Calculated properties

1. BaPt(PO4)2 [C2/m]: HSE06 hybrid DFT calculated least direct gap 3.76 eV
2. RbAu3Se2 [P-3m1]: r²SCAN+rVV10 calculated least direct gap 2.04 eV